TlAgCd2F4Cl2 (I4mm), pressure: 1 GPa / DFT-HSE06 (remark: doubtful: it relaxed to a cell whose proportions differ from the given one's by over 8%) / mean atomic volume: 20.8 Å³/atom
Sc6SiGe2Se3 (C2/m) / SG4 / formation enthalpy: -1.27 eV atom⁻¹
InAu2Sb (R-3m), under uniaxial strain of +1.6% in the [1-100] direction / PET-OMat-S (machine-learned potential) (remark: doubtful: it relaxed to a cell whose proportions differ from the given one's by over 8%) / minimum optical phonon frequency ω_min at the Γ point (imaginary modes negative): 70.64 cm⁻¹
LaYSc2Au4Ga4 (C2/m) / DFT-r2SCAN / mean atomic volume: 20.3 Å³/atom